Crystal, Case, Theory, Remark, Intensity-weighted ⟨ν̃_harm⟩ [cm^-1]
α-cristobalite SiO2(101) slab bearing 4.9 single silanols (≡Si-OH) per square nanometer of surface, "band of the symmetric C-H stretch of CH3 bonded to Si (3 modes per cell) at the reacting site before the step O-SiMe3* + MgCp2 → O-Mg(C5H5)* + Si(C5H5)Me3 (earlier: SiMe3(NMe2) binds at O-H and loses NMe2 as HNMe2), simulation cell of 1.6 nm²", rev-vdW-DF2, such values missed their lab check in r2SCAN+rVV10, 2931